Simulation summary

Nb₃InBi₅ [No. 191] was studied in r²SCAN+rVV10, where its average volume of niobium atoms by Bader partitioning equals 17.2 Å3, its average volume of indium atoms by Bader partitioning equals 34.8 Å3 and its average volume of bismuth atoms by Bader partitioning equals 34.3 Å3.
Within r2SCAN, NbRuAu [No. 63] is found to have a C11 of 300 GPa, a C12 of 175 GPa, a C13 of 162 GPa, a C22 of 249 GPa, a C23 of 151 GPa and a C33 of 348 GPa.
Au5In4 [C2/m] was studied in r2SCAN, where its hyperbolic window width equals 0.00 eV and its average imaginary part of the interband relative permittivity (800–2500 nm) equals 55.
Within r2SCAN, NiPd4Pt3 [I4/mmm] is found to have a saturation magnetization of 0.27 T and a Fermi-level spin polarization of -26 %.
LaTaPt₂Sn₂ [No. 31] was studied in r2SCAN, where its nearest-neighbour Ta–Pt distance equals 2.52 angstrom, its nearest-neighbour Pt–Sn distance equals 2.67 angstrom and its nearest-neighbour La–Pt distance equals 2.96 angstrom.
Within r2SCAN, Ba₈IrAgAu₂ [No. 10] is found to have a C46 of -0.9 GPa.
Within r²SCAN+rVV10, Y₈CAs₃Te₄ [No. 166] is found to have an E_f of -1.60 eV per atom.
TlRa₂Ca₃Cu₄O₁₁ [No. 25] was studied in r2SCAN (remark: One compound that might be among its lowest competing phases, Tl7Ra8Ca8Cu12O39 (structure by analogy, space group I4/mmm, with 74 atoms in its primitive cell), went uncalculated, so the energy above the hull may be too low), where its hull distance equals 30 meV atom⁻¹.